We ran DFT-PBE on AgCu2Sn in F-43m (at 16 GPa) and found that its electronic DOS in a window of about ±0.2 eV centered on the Fermi energy is 0.196 states/eV per atom and its mean Fermi velocity ⟨vF⟩ is 13.28 10⁵ m/s.

We ran DFT-PBE on ferroelectric LiTaO3 (+1% biaxial strain parallel to (0001), zero out-of-plane strain) and found that its electron band mass is 1.00 m_0.